First-principles data

amorphous In-Ga-Zn-O (In:Ga:Zn = 1:3:6), Zn atom (bonded to 4 O; to 5 O without the defect; 1.87 Å from the defect) at an O vacancy (charge 0; the missing O was bonded to 4 Zn; nearest metals Zn at 1.6 Å, Zn at 1.7 Å, Zn at 1.8 Å, Zn at 1.9 Å and Zn at 2.7 Å) by r2SCAN (remark: such values missed their lab check; a learned potential made the glass) -> electric quadrupole interaction constant C_Q(⁶⁷Zn) -14.6 MHz, electric field gradient asymmetry parameter 0.16
gas-phase reaction of Lu(OH) with a free electron to produce Lu and the OH⁻ anion by ωB97M-V//ωB97X-D3(BJ) (remark: not checked against measurements; an atom's spin-orbit lowering may be too small) -> thermodynamic energy threshold E_thr at 0 K 4.30 eV